compound  symmetry  theory  ΔE$_g$(ZPR) with r²SCAN phonons [meV]  vibrational correction to the static bandgap at 300 K from r2SCAN lattice dynamics [meV]  rate of band-gap change with temperature around 300 K, using r2SCAN lattice dynamics [meV/K]
CuZn2AlSe4  I-42m  r2SCAN's harmonic phonons, and in part a learned potential's expansion of a structure that it relaxed and DFT didn't  -81  -152  -0.369
tetragonal Mg$_2$SeS  P-4m2  r2SCAN's harmonic phonons, and in part a learned potential's expansion of a structure that it relaxed and DFT didn't  -231  -414  -0.944